At the DD-RSH-CAM level, interstitial Y in SrY2O4 (space group Cmcm) shows a (3+/2+) thermodynamic transition level above the valence band edge of 5.62 eV and a (3+/2+) thermodynamic transition level below the conduction band edge of 0.54 eV.
At the HSE06 level, F on O's site in SrCu2O4 (space group I41/a) shows a (+/0) thermodynamic transition level above the valence band edge of 1.16 eV and a (+/0) thermodynamic transition level below the conduction band edge of 1.15 eV.
At the r²SCAN level, MnAu(100) surface (space group P4/mmm) (terminated by half a layer of Au over Mn) shows an isotropic part of the surface stress tensor (positive for tension) of 1.2 N/m.
At the HSE06 level, a W–C defect pair (W_In–C_O) in bixbyite In2O3 (remark: C_O–W_In(+6) has rearranged away from the named sites; the host may rearrange around C_O–W_In(+6); C_O–W_In(+6) may not be converged; the host may rearrange around C_O(+4); a level of C_O–W_In may be missing) shows an association energy for C_O^4+ + W_In^3+ + e⁻ → (C_O–W_In)^6+ (isolated defects minus complex) of -2.35 eV.